First-principles data

## gallium mononitride, nearest-neighbor Ca$_{\mathrm{Ga}}$–Sc$_{\mathrm{Ga}}$ pair, charge 0, spin 1/2, about C1 symmetry, nucleus: Sc with 4 N at 2.01 to 2.08 Å, part of the defect, 4.9 Å from the atom with the most spin
DD-PBE0 on HSE06 geometries results
remark: not checked against measurements
e²qQ/h of ⁴⁵Sc: 8.94 MHz

## aluminium nitride, nearest-neighbor Hf$_{\mathrm{Al}}$–Sc$_{\mathrm{Al}}$ pair, charge -1, spin 1, about Cs symmetry, nucleus: Sc with 4 N at 2.09 to 2.15 Å, part of the defect, 2.79 Å from the atom with the most spin
HSE06 results
remark: not checked against measurements
e²qQ/h of ⁴⁵Sc: -17.4 MHz
asymmetry parameter η: 0.13

## monoclinic hafnium dioxide (space group P2$_{1}$/c, no. 14), nearest-neighbor Sc$_{\mathrm{Hf}}$–Zr$_{\mathrm{Hf}}$ pair, charge +1, spin 1, about C1 symmetry, nucleus: Sc with 7 O at 2.11 to 2.21 Å, part of the defect, 2.16 Å from the atom with the most spin
DD-PBE0 on HSE06 geometries results
remark: not checked against measurements; the sign means little, as η is near 1
e²qQ/h of ⁴⁵Sc: 9.48 MHz

## hafnium zirconate (space group Pc, no. 7), nearest-neighbor Sc$_{\mathrm{Hf}}$–Ti$_{\mathrm{Hf}}$ pair, polar orthorhombic phase, Hf and Zr in alternate (001) planes, charge 0, spin 1/2, about C1 symmetry, nucleus: Sc with 7 O at 2.10 to 2.32 Å, part of the defect, 2.16 Å from the atom with the most spin
HSE06 results
remark: not checked against measurements; a lower, rearranged state exists; the sign means little, as η is near 1
e²qQ/h of ⁴⁵Sc: -9.21 MHz
asymmetry parameter η: 0.96